{"formula": "monoclinic HfO2", "case": "tin-on-hafnium substitution next to the oxygen vacancy, charge -1, spin 1/2, on the O site with 3 Hf at a mean 2.08 Å, about C1 symmetry, nucleus: Hf with 6 O at 2.03 to 2.24 Å, 3.0 Å from the atom with the most spin", "xc": "DD-PBE0 on HSE06 geometries", "remark": "the isotropic part lacks core polarization", "isotropic ¹⁷⁷Hf hyperfine coupling a [MHz]": 51.9, "axial ¹⁷⁷Hf hyperfine coupling b (A∥ = a + 2b) [MHz]": 7.80}